{"compound": "rock-salt magnesium selenide", "method": "M06-SX", "calculated VBM–CBM gap [eV]": 3.06, "lab value": "MgSe (zinc blende, F-43m): band gap = 4.05 eV (300 K)"}
{"compound": "MgCd3Te4", "space_group": "P3m1", "method": "DFT (PBEsol)", "remark": "doubtful", "ε∞ (isotropic average)": 7.719, "polarization-averaged long-wavelength refractive index": 2.778}
{"compound": "Pt2CuAl", "space_group": "Pmmm", "method": "r2SCAN meta-GGA", "ρ(300 K) [μΩ·cm]": 4.5}
{"compound": "Ti3Zn2Ga", "space_group": "P4/mmm", "system": "-1.5% (001) biaxial strain", "method": "HSE06 hybrid DFT", "calculated VBM–CBM gap [eV]": 0.00}
{"compound": "CsMgBeF5", "space_group": "P1", "method": "HSE06 hybrid DFT", "calculated VBM–CBM gap [eV]": 8.22}
{"compound": "BaSrMg4", "space_group": "F-43m", "method": "DFT (PBEsol)", "density of states N(E) averaged over approximately EF ± 0.2 eV [states/eV per atom]": 0.899, "direction-averaged Drude plasma frequency [eV]": 3.748, "orientation-averaged ρλ product [10⁻¹⁶ Ω m²]": 15.48}
{"compound": "SnAgGe", "space_group": "F-43m", "system": "lattice parameters set to SnPtGe values", "method": "DFT (PBEsol)", "density of states N(E) averaged over approximately EF ± 0.2 eV [states/eV per atom]": 0.518}
{"compound": "SbInF6", "space_group": "R-3", "method": "PET-MAD-S 1.6+D3(BJ) (machine-learned potential)", "average volume per atom [A^3/atom]": 15.3}
{"compound": "Hf2ZrMoSe8", "space_group": "C2/m", "method": "r2SCAN+rVV10", "remark": "not the ground state", "average volume per atom [A^3/atom]": 24.4}
{"compound": "ZnInAlS4", "space_group": "I-4", "method": "PET-OMAD-S (machine-learned potential)", "remark": "without LO-TO splitting", "highest Γ-point phonon frequency [cm-1]": 434}
{"compound": "M'-lutetium tantalate", "system": "-2.4% (100) biaxial strain", "method": "r2SCAN meta-GGA", "calculated VBM–CBM gap [eV]": 4.51}
{"compound": "HfAg2", "space_group": "P6/mmm", "method": "r2SCAN meta-GGA", "density of states N(E) averaged over approximately EF ± 0.2 eV [states/eV per atom]": 0.584, "⟨vF⟩ [10⁵ m/s]": 5.585}
{"compound": "CoNi3Ga4Ge4", "space_group": "I-42m", "method": "r2SCAN+rVV10", "average volume per atom [A^3/atom]": 14.2}
{"compound": "BeAg2SiS4", "space_group": "I-4", "method": "DD-r2SCANH", "calculated VBM–CBM gap [eV]": 3.85}
{"compound": "Sn2Si3", "space_group": "R3m", "system": "lattice parameters set to Ge2Si3 values", "method": "r2SCAN meta-GGA", "calculated VBM–CBM gap [eV]": 0.00}
{"compound": "Zr2Cu2Ag2InAl", "space_group": "P-4m2", "method": "MACE-MPA-0 (machine-learned potential)", "enthalpy of formation [eV atom⁻¹]": -0.20}